Computed values

tetragonal Fe₂Rh₅Pd (space group #139)
functional: r2SCAN
absorption of a small sphere in water (400 to 700 nm): 8.2 μm²/μm³
absorption of a small sphere in water (700 to 1350 nm): 2.5 μm²/μm³